Calculated properties

Task: estimate the r²SCAN result for a Ga atom (bonded to 4 O; 3.27 Å from the defect) at an O vacancy (charge +2; the missing O was bonded to 1 In, 1 Ga and 1 Zn; nearest metals Zn at 1.7 Å, In at 2.3 Å, Ga at 2.3 Å, Ga at 3.3 Å and Zn at 3.5 Å) in low-density amorphous structure of InGaZnO4 at 4.75 grams per cubic centimetre (remark: such values missed their lab check; a learned potential made the glass).
Answer: ⁷¹Ga C_Q 21.5 MHz and electric field gradient asymmetry parameter 0.52

Task: estimate the GGA-PBEsol result for antipolar orthorhombic (Pbca) HfO2 with C on 3.12% of the cation sites (stress-free, one quasi-random Hf31CO64 cell) (remark: not checked against measurements).
Answer: min(a_pc, b_pc, c_pc) 5.001 Å, middle pseudocubic lattice parameter 5.051 Å and longest pseudocubic lattice constant 5.216 Å

Task: estimate the HISS + transition-state theory with r2SCAN prefactors result for missing oxygen atom in amorphous In-Zn oxide with an In-to-Zn atomic ratio of 2:1 (sample-averaged value) (remark: a learned potential made the glass; not checked against measurements).
Answer: log10 of the effective defect diffusivity in cm²/s at 100 °C, Fermi level at the conduction band minimum, including trapping at charge 0 -17.8, log10 of the effective defect diffusivity in cm²/s at 200 °C, Fermi level at the conduction band minimum, including trapping at charge 0 -14.2, log10 of the effective defect diffusivity in cm²/s at 300 °C, Fermi level at the conduction band minimum, including trapping at charge 0 -11.9 and log10 of the effective defect diffusivity in cm²/s at 400 °C, Fermi level at the conduction band minimum, including trapping at charge 0 -10.2

Q: What does ωB97X-D3(BJ) give for the transition state of the gas-phase ligand exchange CoCp2 + AlCl3 → CoCpCl + AlCpCl2 (doublet path, step 1 of 2) (remark: spin-contaminated)?
A: The Co–C distance (bond broken in the reaction) is 2.07 Å, the Mayer bond order of the reaction's scissile Co–C bond is 1.42, the Al–Cl distance (bond broken in the reaction) is 2.15 Å, the Mayer bond order of the reaction's scissile Al–Cl bond is 0.98, the Co–Cl distance (bond formed in the reaction) is 2.94 Å and the cobalt-chlorine bond order from Mayer analysis for the bond that the reaction forms is 0.18.

Task: estimate the HSE06-D3(BJ)//r2SCAN+rVV10 result for the etch step (*O)SiF3 + HF(g) + H2O(g) → *OH + H2O(g) + SiF4(g) (HF breaking the last Si-O back bond, with H2O as the proton's relay; once the site has reacted with 1 HF) on amorphous SiO2 with 4.1 OH per nm² (at a site where one Si atom starts bonded to F at 1.56, F at 1.57, F at 1.57, O at 1.59 Å, 1.45 nm² cell) (remark: not checked against measurements; one patch of a glass that a learned potential made; one site of one small amorphous model; the surface is metastable, as it has a lower form).
Answer: total adsorption energy of both molecules before reaction, negative if bound -1.31 eV, overall reaction energy, separated reactants to separated products -0.08 eV, E(adsorbed products) − E(separated reactants) -0.93 eV and ΔE_des for both gaseous products 0.85 eV

Q: What does RPBE on rescaled r2SCAN geometries give for a freestanding 1.71 nm thick membrane with (0001) surface orientation, made of Ru [P6_3/mmc] (8 atomic layers thick, top surface covered by an ordered oxygen overlayer at 7.9 atoms nm⁻²)?
A: The DOS at E_F per conductor atom is 0.987 states/(eV atom).

Task: estimate the B3LYP-D4/C-PCM result for the transition state in the aqueous cleavage of the Si-O bond of Si(CH3)3-OSi(OH)3 (a cluster model of a silylated oxide or low-k film) by acid hydrolysis with H3O⁺ (3 further explicit waters, etchant at 1 mol/L, direct path with no adduct; at this point: Si-O forms, Si-O breaks and H transfer).
Answer: Si–O(leaving group) distance 1.891 Å, imaginary-mode frequency ν_i (magnitude) 86 cm⁻¹, forming Si–O bond distance 2.371 Å and angle of the bond being formed to the leaving-group bond 178 degrees

Q: What does one-shot HSE06 on r2SCAN+rVV10 orbitals and geometries give for a T-phase (P42/nmc) Hf0.5Zr0.5O2 (101) film with 5 layers of metal ions and vacuum on both sides (indices based on a 3.6 × 3.6 × 5.2 Å unit cell, alternating Hf/Zr layers, 1 substitution(s) of 2 F for one O per 45 Å² on each side) (remark: not checked against measurements; the k-mesh can miss a band edge)?
A: The electron affinity (E_vac − bulk E_C), higher-E_vac face is 3.10 eV and the EA (bulk band edge, lower-vacuum-level surface) is 3.07 eV.

Q: What does r2SCAN+rVV10 give for the reaction Si-O + H2O → Si-OH + H-O of one molecule with one Si-O bond in amorphous SiOCN containing 11 atomic percent hydrogen (modeled as Si40O40N18C10H14) (at one 1.66 Å bond picked as typical, with the attacked Si bonded to 2 O, 1 N and 1 C, and the leaving O to 2 Si at an angle of 120° to the bond, before the molecule comes) (remark: the glass is a bond-switching model)?
A: The Bader atomic charge Q of the attacked silicon centre is 3.07 e and the net Bader charge on the departing O is -1.63 e.

Task: estimate the LDA result for wurtzite ZnO alloyed with Be at 25% of the cation sites (σ = 0, monodomain, single SQS configuration, Zn36Be12O48) (remark: not checked against measurements).
Answer: piezoelectric stress coefficient e31 -0.62 C/m2, piezoelectric stress coefficient e15 -0.46 C/m2 and e31,f -1.14 C/m2

Q: What does a collision-limit estimate on ωB97M-V//PBE0-D3(BJ) give for the gas-phase reaction TaF5(AsH3) → TaF5 + AsH3 (remark: not checked against measurements)?
A: The upper limit of log10 k∞ (k∞ in s⁻¹) at 200 °C is 12.8.

Q: What does r2SCAN+rVV10 give for the reaction SiH3Cl(g) → SiH2Cl* + H* (dissociative adsorption) at neighbouring atoms of two dimers in one row (bare Si and bare Si) on 2×1 reconstruction of the clean Si(001) surface (lateral cell area of 2.36 nm²) (remark: not checked against measurements; the path was followed in a higher electronic state)?
A: The energy of the product relative to the separated reactants is -2.28 eV.

Task: estimate the transition-state theory on optB88-vdW//r2SCAN+rVV10 result for PCl3 adsorbed on clean germanium (100) surface with p(2×2) ordering of buckled dimers (surface cell area 1.28 nm², p = 10 Pa) (remark: not checked against measurements).
Answer: log10 θ_eq of the intact molecule at 250 °C, neglecting reactions -6.0

Task: estimate the HSE06 result for wurtzite ZnO (stress-free) (remark: this method missed its lab check).
Answer: theoretical band gap 2.5 eV

Task: estimate the LAK on r2SCAN geometries result for an O atom (bonded to 2 In and 1 Ga; 3.28 Å from the defect) at an O vacancy (charge 0; the missing O was bonded to 1 In and 2 Ga; nearest metals In at 1.7 Å, Ga at 1.8 Å, Ga at 2.5 Å, Ga at 3.3 Å and In at 3.4 Å) in amorphous ternary oxide containing indium and gallium in a mole ratio of 2 to 1 (remark: such values missed their lab check; a learned potential made the glass; includes a lasting rearrangement of the glass).
Answer: ¹⁷O quadrupole coupling constant (C_Q) 5.69 MHz

Q: What does harmonic transition-state theory on optB88-vdW//rev-vdW-DF2 give for the reaction Ir(acac)(CO)2* → Ir(CH3C(O)CC(CH3)O)(CO)2* + H* on Ir(111) precovered with 5.0 O per nm² (1.61 nm² cell, acac: acetylacetonate) (remark: the same calculation in rev-vdW-DF2 missed its lab check on clean surfaces' barriers)?
A: The log10 of the forward rate constant in s⁻¹ at 200 °C is -2.3, the log10 of the forward rate constant in s⁻¹ at 300 °C is 0.3, the log10 of the forward rate constant in s⁻¹ at 400 °C is 2.1, the log10 of the reverse rate coefficient in s⁻¹ per surface site at 300 °C, for unit coverages of the reacting species is -0.6 and the log10 of the reactive sticking coefficient at 300 °C, neglecting site blocking by the layer is 0.0.